DFT results

crystal, space group, method, a [Å], unit-cell parameter b [Å], cell length c [Å]
Hf1 S2 Se2 Ta1, Cm, r2SCAN+D3(BJ), 13.67, 3.545, 12.30